Calculated properties

Task: estimate the r2SCAN+D4 result for BiPtTe in P21/m, no. 11.
Answer: ⟨γ⟩_Wulff 0.58 J/m^2, relative area of the most exposed facet family in the Wulff construction 36 %, particle flatness (Wulff model) 1.77, degree of elongation of the equilibrium particle shape 1.16, degree of sphericity of the equilibrium crystal habit 0.86 and 5 nm particle formation energy -0.211 eV/atom